First-principles data

Within RPBE//rev-vdW-DF2, the reaction C2H4* → 2 CH2* on Si-terminated PtSi(011) (axes b < a < c) precovered with 15.8 Si per nm² (1.58 nm² cell) (remark: the barrier may be too high, as the path starts above the reactants' lowest state; the surface itself rearranges; the search may have missed a lower arrangement of the layer) is found to have an Ea,rev (from separately adsorbed products) of 2.17 eV, an apparent activation barrier, referenced to the gas-phase reactant of 1.24 eV and a TS energy shift, covered minus clean surface, gas-referenced of 0.22 eV. Substitutional Mn on the Ge site in rutile GeO2 (net spin 3 μB at charge 0 and 4 μB at charge -1) was studied in DD-r2SCAN (remark: such values missed their lab check), where its structural relaxation energy of the q = 0 state from the atomic positions of the q = -1 state equals 1.16 eV, its Huang–Rhys factor S for relaxation in charge state 0 from the geometry of charge state -1 equals 16, its accepting-mode phonon energy ħΩ for charge state 0, along the 0/-1 configuration coordinate equals 66 meV, its structural relaxation energy of the q = -1 state from the atomic positions of the q = 0 state equals 1.25 eV, its Huang–Rhys factor S for relaxation in charge state -1 from the geometry of charge state 0 equals 17 and its accepting-mode phonon energy ħΩ for charge state -1, along the 0/-1 configuration coordinate equals 67 meV. Within HSE06, substitutional Br on the As site in cubic BAs in F-43m, No. 216 is found to have an emission FWHM at 300 K for hole capture in charge state 0 of 0.22 eV. Within PBEsol, antipolar orthorhombic ZrO2 (space group Pbca) in which yttrium substitutes for 6.25% of the cations and chlorine for 3.12% of the anions (stress-free, one quasi-random Zr30Y2O62Cl2 cell) (remark: not checked against measurements) is found to have an energy difference from the polar Pca2_1 phase, E − E(Pca2_1) of -14.1 meV per formula unit. Within PBEsol ΔSCF on r2SCAN+rVV10 geometries, a surface Ti atom (bonded to 5 N, and to Si of the adsorbate; 0.1 Å below the adsorbate-free surface's top heavy atom) beside intact adsorbed SiCl2 on bare TiN (100) substrate (coverage 0.86 per nm²) (remark: its lab check passed, but had no case like this; its calibration, in a metal, may not carry over) is found to have a BE(Ti 2p3/2) relative to the Fermi edge with single-line experimental calibration of 454.60 eV. Interstitial O in wurtzite InN in P63mc (charge +1, 1 unpaired electron, no free-carrier scattering, 1e20 defects/cm³, averaged over directions) was studied in HSE06 (partly with r2SCAN force constants) + T-matrix and Boltzmann transport (remark: the same calculation in r2SCAN missed its lab check on dopants that give free carriers; the defect's scattering is probably a little low; leaves out scattering by the defect's spin or reorientation; from a small supercell, whose images affect the defect strongly; rough, as an atom is too loosely held to be harmonic), where its κ_lat(200 K) equals 92.5 W/(m·K), its κ_lat(400 K) equals 51.5 W/(m·K) and its κ_lat(600 K) equals 36.1 W/(m·K). Within transition-state theory with Eckart tunneling on PW6B95-D3(BJ)//ωB97X-D3(BJ), the gas-phase protolysis Si(OCH3)(OH)3 + H2O → Si(OH)4 + CH3OH (remark: the same calculation in ωB97M-V missed its lab check on rates) is found to have a log₁₀[k∞(100 °C)/(cm³ molec⁻¹ s⁻¹)] of -25.7, a log₁₀[k∞(200 °C)/(cm³ molec⁻¹ s⁻¹)] of -23.4, a log₁₀[k∞(300 °C)/(cm³ molec⁻¹ s⁻¹)] of -21.9 and a log₁₀[k∞(400 °C)/(cm³ molec⁻¹ s⁻¹)] of -20.8. Within r²SCAN, Mo diffusion along the coincidence interface of Ru(0001) with O-terminated α-quartz SiO2(0001) (matched at 13:4 surface cells, rotated by 13.9°, SiO2 strained by -0.9% and -0.9%) (remark: this method missed its lab check; an idealized interface; a lower path may exist) is found to have an energy barrier for migration along [2-1-10] of the pair formed by Mo on a Ru site and a Ru vacancy of 2.83 eV and an energy barrier for migration along [01-10] of the pair formed by Mo on a Ru site and a Ru vacancy of 2.83 eV. Within ωB97M-V/SMD//B3LYP-D4 with 12 explicit outer waters, the solution-phase reaction [TaO(OH)4(H2O)]⁻ + C6H5NO2 ⇌ [TaO(C6H4NO2)(OH)3]⁻ + 2 H2O in water (ligand, in any protonation state: picolinate) (remark: not checked against measurements, and ωB97M-V/SMD's mean absolute error on binding constants is 2.5 log units) is found to have a log K value for the reaction at 25 °C of 6.0 and a standard-state reaction Gibbs free energy (25 °C) of -34.0 kJ/mol. An O atom (neighbours Ga at 1.81 Å (which has 4 O), Ga at 1.83 Å (5 O), Zn at 2.12 Å (5 O); 2.91 Å from the defect) at an O vacancy holding one H (charge +1; as H on metal; the missing O was bonded to 3 Ga; nearest metals Ga at 1.7 Å, Ga at 2.7 Å, Ga at 2.8 Å, Ga at 3.1 Å and Ga at 3.4 Å) in amorphous Ga-Zn oxide (Ga:Zn = 5:1) was studied in LAK ΔSCF on r2SCAN geometries (remark: not checked against measurements; a learned potential made the glass; without the cell's charged background, about 0.2 eV higher per unit of positive charge), where its EB(O 1s) − ⟨EB(O 1s, defect-free film)⟩ equals -0.44 eV. Within HSE06 on r2SCAN geometries, a Ga atom (neighbours O at 1.81, 1.88, 1.88 and 1.89 Å; nearest metal Ga at 2.88 Å; 2.05 Å from the defect) at an O vacancy (charge +1; the missing O was bonded to 2 Ga and 2 Zn; nearest metals Zn at 1.8 Å, Zn at 1.8 Å, Ga at 2.1 Å, Ga at 2.4 Å and Ga at 3.5 Å) in amorphous gallium zinc oxide with an atomic Ga:Zn ratio of 2:1 (remark: not checked against measurements; a learned potential made the glass; this method's Ga and In couplings were 30 to 70% too small in two measured radicals; the isotropic part lacks core polarization; this form is never the stable one in HSE06) is found to have a Fermi contact term of the ⁶⁹Ga nucleus of 54.0 MHz, a smallest-magnitude principal component of the ⁶⁹Ga HFC tensor of 48.7 MHz, a ⁶⁹Ga hyperfine coupling Ayy (intermediate-magnitude principal value) of 50.3 MHz and a principal ⁶⁹Ga hyperfine coupling constant of largest magnitude of 62.8 MHz. Within PBEsol on HSE06 geometries, substitutional N on the O site next to substitutional Ge on the Y site in cubic Y2O3 in Ia-3, No. 206 (charge +1, spin 1/2, on the Y site with 6 O at a mean 2.28 Å, about C1 symmetry, nucleus: O with 4 Y at 2.25 to 2.32 Å, 3.12 Å from the atom with the most spin) is found to have an isotropic ¹⁷O HFCC of -1.40 MHz, an A_dip(¹⁷O) (A∥ = A_iso + 2A_dip) of -2.35 MHz, a ¹⁷O nuclear quadrupole coupling e²Qq/h of -0.93 MHz and a net spin within the atom's Voronoi cell of 0.014 electrons. Within PBEsol, B diffusion along the Σ5 (001) twist grain boundary in bcc W (remark: the same calculation in r2SCAN missed its lab check) is found to have an excess energy of B on a substitutional site over the most favorable B configuration there of 1.83 eV and a relative stability of the B interstitial (energy above the lowest-energy B state there) of 0.00 eV. Within rev-vdW-DF2, the band of the Si-B stretch of BH3 bonded to Si (one mode per cell) at the reacting site after the step B2H6(g) → BH3* + BH3(g) (at an adatom and the nearest rest atom (bare Si and bare Si)) on clean Si(111) surface in its 2×2 reconstruction with adatoms (1.5 nm² cell) (remark: not checked against measurements; the product may have lower forms) is found to have an IR intensity per cell from the dynamic dipole normal to the surface of 2.3 km/mol. Within harmonic transition-state theory on r2SCAN+rVV10//rev-vdW-DF2, the elementary step CH3CH(CH3)OH* → CH3CH(CH3)O* + H* on CO-covered Ru(0001) with 9.8 preadsorbed CO per nm² (1.02 nm² cell) (remark: the same calculation in rev-vdW-DF2 missed its lab check on clean surfaces' barriers; the barrier may be too high, as the path starts above the reactants' lowest state; any barrier to entering the layer is left out; may be too fast, as any rise to the separated fragments isn't counted) is found to have a common logarithm of the reaction probability per surface collision from the gas phase at 300 °C, layer blocking not included of -2.2. Within HISS, substitutional C on the Al site in AlN (net spin 1 μB at charge +2 and 0 μB at charge +1) (remark: from an extrapolated curve; such values missed their lab check) is found to have a structural relaxation energy of the q = +2 state from the atomic positions of the q = +1 state of 2.95 eV. Within DD-r2SCAN, Ge on Ga's site next to Mg on Ga's site in β-Ga2O3 in C2/m (in its lowest form at each charge) (remark: not checked against measurements) is found to have a minimum principal component of the elastic dipole tensor for q = 0 (positive = expansive) of 0.9 eV, an intermediate eigenvalue of the elastic dipole tensor in charge state 0 (positive for lattice expansion) of 1.9 eV and a largest principal value of the elastic dipole tensor in charge state 0 (positive for lattice expansion) of 3.1 eV. a free-standing (001) film of 6 cation layers cut from antipolar orthorhombic (Pbca) ZrO2 (indexed on a 10.1 × 5.3 × 5.1 Å cell, bare, doped with 1 La for Zr and 1 interstitial H per 53 Å² cell, dopants in the outermost cation layer) was studied in LDA on r2SCAN+rVV10 geometries (remark: the same calculation in r2SCAN+rVV10 missed its lab check; includes a lasting rearrangement of the host; includes a rearrangement of a face with the dopants in the middle), where its ΔE_seg referenced to the film's central layers (negative if exothermic) equals -2.272 eV per La. Within LAK on r2SCAN geometries, an O atom (bonded to 1 In and 2 Ga; 2.79 Å from the defect) at an O vacancy (charge 0; the missing O was bonded to 3 Ga; nearest metals Ga at 1.6 Å, Ga at 2.0 Å, Ga at 2.1 Å, In at 3.3 Å and Ga at 3.4 Å) in amorphous indium gallium oxide with an atomic In:Ga ratio of 1:2 (remark: such values missed their lab check; a learned potential made the glass; includes a lasting rearrangement of the glass) is found to have a C_Q(¹⁷O) of -2.20 MHz. the reaction Mo(CH2CHCH2)4* → Mo(CH2CHCH2)3(CH2CHCH)* + H* on Mo(110) precovered with 9.1 CO per nm² (1.75 nm² cell) was studied in RPBE//rev-vdW-DF2 (remark: a lower path may have been missed), where its apparent activation barrier, referenced to the gas-phase reactant equals 2.70 eV. Within HSE06 on r2SCAN geometries, Zn2SnO4 (P4122) with Sb on 12.5% of the Sn sites (1.5×10²¹ cm⁻³) (periodic array of neutral dopants, at the undoped r2SCAN lattice, no spin-orbit coupling) (remark: this method missed its lab check; the Fermi level is uncertain) is found to have a Fermi level with the valence band maximum set to zero of 4.392 eV and a shift of the absorption edge to higher energy of 1.165 eV. Phosphorus trapped by the zirconium vacancy in ZrSi2 in Cmcm, No. 63 was studied in r2SCAN+rVV10 on rescaled r2SCAN geometries (remark: not checked against measurements), where its common logarithm of the vacancy content per matrix atom that puts half of the P in P–vacancy complexes at 100 °C equals -33.9, its common logarithm of the vacancy content per matrix atom that puts half of the P in P–vacancy complexes at 400 °C equals -18.9 and its common logarithm of the vacancy content per matrix atom that puts half of the P in P–vacancy complexes at 800 °C equals -11.9. Substitutional S on the N site next to substitutional S on the N site in c-BN (in its lowest form at each charge) was studied in HSE06 (remark: not checked against measurements), where its relaxation volume ΔV_rel of the 0 charge state equals 21.3 Å^3, its (dE_f/dε_∥)_min over orientations, (001) biaxial strain, tension positive, q = 0 equals -876 meV/%, its maximum dE_f/dε over defect orientations for biaxial tensile strain in the (001) plane, charge state 0 equals -809 meV/%, its dE_f/dε for uniaxial stress ∥ [110] (ε > 0 in tension, q = 0, min. over orientations) equals -459 meV/% and its strain derivative of the defect formation energy for uniaxial stress along [110] (tensile strain positive), charge state 0, maximum over defect orientations equals -360 meV/%. An O atom (neighbours Zn at 1.97 Å (which has 4 O), In at 2.10 Å (5 O), In at 2.10 Å (5 O), In at 2.38 Å (4 O); 2.32 Å from the defect) at an O vacancy holding two H (charge 0; as two H on metals; the missing O was bonded to 3 In; nearest metals In at 2.1 Å, In at 2.2 Å, In at 2.2 Å, In at 3.0 Å and In at 3.4 Å) in amorphous In-Ga-Zn oxide (In:Ga:Zn = 4:1:1) was studied in r²SCAN (remark: not checked against measurements; a learned potential made the glass; with the core hole its sign may differ), where its initial-state O 1s binding energy relative to the average for oxygen in the defect-free film equals 0.35 eV and its initial-state chemical shift of the O 1s XPS binding energy from the same atom's defect-free value equals -0.26 eV. Within r2SCAN ΔSCF on r2SCAN+rVV10 geometries, a surface Al atom (bonded to 5 O; 2.4 Å below the adsorbate-free surface's top heavy atom) beside intact adsorbed ZrCl4 on clean a-Al2O3 slab (coverage 0.90 per nm²) (remark: its lab check passed, but had no case like this; one small patch, and a learned potential made the glass; its calibration, in a metal, may not carry over; at best metastable, as a reacted form is lower) is found to have a BE(Al 2p3/2) relative to E_vac of the surface prior to adsorption (single-line experimental calibration) of 80.29 eV. Within PBEsol, diffusion of the pair of substitutional O and a vacancy on N sites in bulk WC-type TaN (remark: not checked against measurements) is found to have an energy barrier for migration of 3.66 eV. the gas-phase dissociation PdCl2(cod) → PdCl2 + cod (cod: 1,5-cyclooctadiene) was studied in PBE0-D3(BJ)//ωB97X-D3(BJ) (remark: not checked against measurements), where its bond cleavage energy at 0 K equals 2.69 eV. Within r²SCAN, the nearest metal to an H on metal at an O vacancy holding two H (charge 0) in amorphous mixed oxide of indium, gallium and zinc in the atomic proportions 2:1:2 (remark: such values missed their lab check, which had only other elements; a learned potential made the glass; some sites include a lasting rearrangement of the glass) is found to have an average absolute ¹¹⁵In quadrupole coupling constant C_Q over 7 sites occupied by In of 282 MHz, a ¹¹⁵In C_Q magnitude (min. of 7 In sites) of 113 MHz, a maximum magnitude of the ¹¹⁵In quadrupolar coupling constant C_Q over 7 In sites of 471 MHz and a 1σ spread in the magnitude of C_Q(¹¹⁵In) across 7 In sites of 133 MHz. the second transition state in the aqueous cleavage of the Si-C bond of SiF3-CH2Si(OH)3 (a cluster model of SiC or SiCO) by HF (3 further explicit waters, etchant at 1 mol/L, associative path; at this point: Si-O forms, Si-C breaks and H transfer) was studied in ωB97M-V/SMD//B3LYP-D4, where its Wiberg bond order (WBO) of the silicon–carbon bond to the leaving group equals 0.50, its intrinsic atomic orbital (IAO) charge on the Si center equals 2.03 e and its IAO atomic charge on the departing C atom equals -1.16 e. the abstraction reaction MoCl5 + GeH3 → MoCl4 + GeH3Cl in the gas phase was studied in ωB97M-V//ωB97X-D3(BJ) (remark: this method missed its lab check on transition metals' reaction enthalpies), where its 298 K reaction enthalpy equals -249.2 kJ/mol, its reaction Gibbs energy ΔrG at 100 °C and 1 bar equals -248.3 kJ/mol, its reaction Gibbs energy ΔrG at 200 °C and 1 bar equals -247.6 kJ/mol, its reaction Gibbs energy ΔrG at 300 °C and 1 bar equals -246.8 kJ/mol and its reaction Gibbs energy ΔrG at 400 °C and 1 bar equals -245.9 kJ/mol. the gas-phase SiHCl3 + In(CH3)3 ligand-exchange product complex before dissociation into SiHCl2CH3 and In(CH3)2Cl (singlet) was studied in r2SCAN-D4//ωB97X-D3(BJ) (remark: not checked against measurements), where its enthalpy at 298 K with respect to the infinitely separated reactants equals -120.5 kJ/mol. SiCl4* dissociation to SiCl3* + Cl* on the Co/Si termination of CoSi(100), EtCp-precovered at 1.9 nm⁻² (1.56 nm² cell) was studied in optB88-vdW//rev-vdW-DF2 (remark: the same calculation in rev-vdW-DF2 missed its lab check on clean surfaces' barriers; DFT didn't follow the whole path; the clean surface's cell may differ in width), where its TS energy shift, covered minus clean surface, gas-referenced equals -0.11 eV.